Q: What does PET-OMat-S (machine-learned potential) give for NdRu2CP [Cmcm]?
A: The cell volume per atom is 15.3 Å³ per atom.